Simulation summary

| Formula | Symmetry | System | Functional | Density of states N(E) averaged over approximately EF ± 0.4 eV [states/eV per atom] |
|---|---|---|---|---|
| rhombohedral Mg3AuZn8 | R3m, #160 | Ga_Zn (site 2 of 4), 12.5% Ga doping | AM05 | 0.253 |